## gas-phase electron-impact dissociative ionization e + SeHF → SeF⁺ + H + 2e
CCSD(T)//ωB97X-D3(BJ) results
remark: not checked against measurements
thermodynamic threshold energy at 0 K: 12.85 eV

## amorphous Ga-Zn oxide (Ga:Zn = 1:5), O atom (bonded to 1 Ga and 3 Zn; 3.28 Å from the defect) at an O vacancy (charge 0; the missing O was bonded to 4 Zn; nearest metals Zn at 1.4 Å, Zn at 1.9 Å, Zn at 1.9 Å, Ga at 3.3 Å and Zn at 3.5 Å)
r²SCAN results
remark: not checked against measurements; a learned potential made the glass; with the core hole its sign may differ
initial-state O 1s core-level shift (CLS) from the mean O binding energy in the defect-free film: -0.24 eV
ΔEB(O 1s, initial state) with respect to the same site in the defect-free cell: 0.00 eV

## Mo(CO)6 adsorbed on bare α-MoO3(010), coverage 0.77 per nm², intact
ωB97M-V//r²SCAN+rVV10 results
remark: not checked against measurements
adsorption energy E_ads (negative = exothermic): -0.48 eV

## the aqueous equilibrium [Zn(OH)(H2O)5]⁺ ⇌ [Zn(OH)2(H2O)3] + H2O + H⁺
PBE0-D3(BJ)/SMD//B3LYP-D4 with 12 explicit outer waters results
remark: the same calculation in ωB97M-V/SMD missed its lab check; the method's mean absolute error on like measurements is 2.2 log units
pKa value at 25 °C: 7.0